Computed values

1. zinc-blende GaP (F-43m), Cu on Ga's site, charge -2, atom: Ga with 4 P at 2.32 to 2.38 Å, 3.8 Å from the defect: r²SCAN ground-state Bader charge of Ga 0.78 e, change in Ga Bader charge relative to the perfect crystal -0.02 e